{"formula": "α-cristobalite SiO2(101) slab with single (Q3) silanols at a coverage of 4.9 nm⁻²", "case": "adsorbed product of the step O-Hf(C5H5)(NMe2)2* + NH3 → O-Hf(NH2)(NMe2)2* + CpH (earlier: HfCp(NMe2)3 binds at O-H and loses NMe2 as HNMe2), at a coverage of 0.61/nm²", "xc": "r2SCAN on r2SCAN+rVV10 geometries", "remark": "the product may have lower forms", "shift of the vacuum level by the adsorbate (relative to the adsorbate-free surface) [eV]": -0.42}